Computed values

* Cu4MgNb2Te8 (#119), temperature: 600, bands: hse06, carriers: holes, doping: 19: phonons at Γ and the response to a field (r2SCAN) static dielectric constant εs (AMSET input) 8.2, effective energy of the polar optical phonons 22 meV
* Zr3PtAl2N (Fd-3m): GGA-PBEsol mass density 8.11 g/cc, energy above the convex hull of competing phases -102 meV atom⁻¹, D(EF) 0.41 per eV per atom
* SrLaOs2Ir2Si4 (P-4m2): r²SCAN computed band gap 0.00 eV
* NiTiSi2O7 (#1): r2SCAN+U (remark: the magnetic order is undecided) net spin moment 0.00 μB per atom